{"formula": "Si substituting for Ni at the (101) twin boundary in MnP-type NiSi", "case": "one antisite atom per 1.01 nm²", "xc": "DFT-PBEsol", "remark": "not checked against measurements; the antisite atom relaxes over 1 Å off that site", "segregation energy from a substitutional site in bulk NiSi (negative if bound) (most stable site) [eV]": -1.85}